h-BN [P63/mmc], Al_{B} defect | r2SCAN+rVV10 | unpaired electron number in the q = +1 state: 1 | unpaired electron number in the q = 0 state: 0.0 | unpaired electron number in the q = -2 state: 0.0
Ir [Fm-3m], Ir-site Mg at the (111) ISF | r2SCAN (remark: this method missed its lab check) | change in fault energy per 1% of sites, estimated for a dilute random solid solution: -25.0 mJ/m²
P4mm BaTiO3(001) ferroelectric capacitor with RuO2-terminated SrRuO3(001) top and bottom electrodes in short circuit, 17 cation planes thick, ending in BaO, cubic perovskite SrRuO3 strained to fit the film, abrupt single-domain model, with Pb in place of all the outermost cations at its top interface, polarized toward the top interface | r2SCAN+rVV10 (remark: not checked against measurements) | zero-field polarization along the film normal for the mid-film geometry: 22.4 μC cm⁻² | ε_zz at the film center (relative to bulk at the same in-plane lattice): -1.0 % | bulk ⟨Δz⟩ (mean out-of-plane polar cation–anion offset): 0.14 angstrom
the gas-phase dissociation TeCl(NEtMe)⁺ → Te(NEtMe)⁺ + Cl | ωB97M-V//ωB97X-D3(BJ) (remark: not checked against measurements; a ground state's spin is unsure; spin-contaminated; the ion is at best metastable) | reaction energy for dissociation at 0 K: 2.39 eV
Ge-I, Ni_{Ge} defect, N↑ − N↓ equivalent to 1 μB at q = -1 and 2 μB at q = -2 | HISS + one-dimensional multiphonon theory with HSE06 coupling (remark: the spin is unsure; from an extrapolated curve; other routes probably dominate; such values missed their lab check badly, and real capture can be far faster) | direct multiphonon-emission cross section for valence-band hole capture at 300 K, q = -2: 5.3e-19 cm²
Mo(110) with 5.4×10¹⁴ cm⁻² Cl adsorbed on the terrace, etch step *MoCl2 + *Cl → MoCl3(g) (the Mo is an adatom, and takes Cl from the terrace), 1.12 nm² supercell | r2SCAN+rVV10 (remark: a structure isn't fully relaxed) | interatomic Mo-Cl distance in the activated complex (bond made by the reaction): 2.40 angstrom | r(Mo-Cl) at the TS, bond broken: 3.88 angstrom | lower bound on the imaginary frequency of the transition state: 77 1/cm
isolated neutral S–Ca atom pair, lowest state found, classical two-body scattering using the repulsive portion of V(R), COM collision energy | scalar-relativistic Hartree-Fock (remark: not checked against measurements) | momentum-transfer cross section at 100 eV: 3.50 Å² | momentum-transfer cross section at 300 eV: 1.99 Å² | momentum-transfer cross section at 1000 eV: 0.870 Å² | momentum-transfer cross section at 3000 eV: 0.377 Å²
α-Al2O3 [R-3c], interstitial O, net spin 1 μB at charge -1 and 0 μB at charge -2 | DD-r2SCAN (remark: one charge is never the lowest (negative U); such values missed their lab check) | E_rel (q = -1, from the q = -2 geometry): 3.05 eV | HR factor, q = -1, starting at the q = -2 geometry: 62 | accepting-mode phonon energy ħΩ for charge state -1, along the -1/-2 configuration coordinate: 46 meV | E_rel (q = -2, from the q = -1 geometry): 3.23 eV | HR factor, q = -2, starting at the q = -1 geometry: 59 | accepting-mode phonon energy ħΩ for charge state -2, along the -1/-2 configuration coordinate: 51 meV
Si(100)-(2×1) with the dangling bond of each dimer atom saturated by H, band of the bend of CH bonded to two C and Ru (mixed with the skeletal bend at CH bonded to two C and Ru; the 6th highest in wavenumber of 6 such; 5 modes per cell) at the reacting site after the step Si-H* + RuCp2 → Si-Ru(C5H5)* + CpH, 1.2 nm² surface cell | PBEsol (remark: the product may have lower forms) | intensity-weighted mean harmonic frequency: 797 1/cm
rupture of the Si–O linkage of Si(OH)3-OSi(OH)3 (a molecular model of SiO2) on attack by HF together with CH3COOH in water, 3 further explicit waters, etchant at 1 mol/L, its parts already together, a second alternative to the lowest path found, associative path | LC-ωPBE-D3(BJ)/SMD//B3LYP-D4 (remark: this method missed its lab check) | Δ‡G at 25 °C (greatest increase from the reactants or any preceding local minimum): 60.8 kJ/mol
the aqueous conversion of [Zn(SO3)(H2O)5] (octahedral, singlet, ligand bound by 1 O) to [Zn(SO3)(H2O)4] (octahedral, singlet, ligand bound by 2 O), balanced by liquid water; ligand, in any protonation state: sulfite | LC-ωPBE-D3(BJ)/SMD//B3LYP-D4 with no outer waters (remark: not checked against measurements) | standard ΔG at 25 °C: -2.4 kJ/mol
reaction cyclo[C(C(C)(CH2))CHCC(C)CHCH]* → CH2C(C)C(CHC)CHCHCC* on Ru(10-11) | optB88-vdW//rev-vdW-DF2 (remark: not checked against measurements) | energy of reaction with all species adsorbed separately: -0.25 eV
amorphous SiO2 with 4.1 OH/nm², reaction [C5H9O2]* + MoCl5 → Cl* + [C5H9O2]MoCl4 at a full inhibitor layer of pivalic acid (bound by tBuCOOH + OH* → C5H9O2* + H2O; 2.8 per nm²), surface cell area 1.45 nm² | r2SCAN+rVV10 (remark: an unconfirmed saddle; one patch of a glass that a learned potential made; the slab has a lower form) | Bader net atomic charge of the reacting Si at the saddle point: 3.26 e | Bader net atomic charge of the reacting O at the saddle point: -1.29 e | Bader net atomic charge of the reacting Mo at the saddle point: 2.20 e | Bader net atomic charge of the reacting Cl at the saddle point: -0.68 e
In1 Lu2 Pd2 [P4/mbm], r2SCAN-optimized geometry | HSE06 + Boltzmann transport with a constant relaxation time (remark: the same calculation in r2SCAN missed its lab check on Hall coefficients for a constant mean free path) | ordinary R_H (B ∥ a, B → 0, 295 K): -2.66 ×10⁻¹⁰ m³/C | ordinary part of the weak-field Hall coefficient at 295 K for H//c (R_H < 0 if electron-like): -21.8 ×10⁻¹⁰ m³/C | direction-averaged initial slope dρ_H/dB of the ordinary Hall resistivity at 295 K (negative if electron-like): -9.04 ×10⁻¹⁰ m³/C
orthorhombic Ni3Sb, geometry optimized at the r²SCAN level, axis convention a < c < b | HSE06 | specific Sharvin conductance, (001) plane: 0.884 ×10¹⁵ S/m² | specific Sharvin conductance, (100) plane: 0.985 ×10¹⁵ S/m² | specific Sharvin conductance, (010) plane: 0.753 ×10¹⁵ S/m² | specific Sharvin conductance, (110) plane: 0.938 ×10¹⁵ S/m² | specific Sharvin conductance, (101) plane: 0.980 ×10¹⁵ S/m² | specific Sharvin conductance, (011) plane: 0.809 ×10¹⁵ S/m²
otherwise bare GaAs(110), reaction H2(g) + CH3* → H* + CH4(g) (exchange with a surface group; the molecule's H atom bonds to the surface group's C atom, and the rest of the molecule stays on the surface) at a surface Ga atom, H bonded to a neighbouring As, A = 1.35 nm² per cell | HSE06-D3(BJ)//r2SCAN+rVV10 (remark: not checked against measurements) | adsorption energy prior to reaction, negative for binding: -0.12 eV | reaction energy ΔE, separated reactants → separated products: 0.01 eV | product-complex energy relative to the separated reactants (products adsorbed, not yet desorbed): -0.25 eV | desorption energy of the gaseous product: 0.26 eV